Computed values

formula, symmetry, system, functional, work function [eV]
CrB-type YSi, -, "(001)-oriented surface, 17.1 Å film", LDA, 3.40
Y3PdAl5, P-62m, "(10-10)-oriented surface, 12.1 Å film", SOGGA, 3.32
Y4RuPt3, P4/mmm, "(110) surface, 9.7 Å film", HSE, 3.35
La3GeS2, Immm, "(100)-oriented surface, 8.5 Å film", MS0, 2.58
MgPtAs, F-43m, "(110) surface, 12.8 Å film", HSE, 4.25
Ba3Al2GeSi, -, "(100) film, about 11 Å thick (on the ordered crystal's own axes), with Mg for the outermost Al", r²SCAN, 2.90
Zr2CoNiSb2, I-42d, "(110)-oriented surface, 4.3 Å film", BEEF-vdW, 4.00
Zr6ZnSb2, P-62m, "(10-10)-oriented surface, 6.6 Å film", r²SCAN, 3.68
Ti2NbIn, Cmcm, "(001)-oriented surface, 9.4 Å film", mBEEF, 4.36
MgScAu2, Fm-3m, "(110) surface, 9.3 Å film", GGA-PBEsol, 3.80
ZrMoGe, Pnma, "(010)-oriented surface, 3.5 Å film", GGA-PBEsol, 3.89
TiMnRh2, P4/mmm, "(110)-oriented surface, 6.5 Å film", r²SCAN, 4.58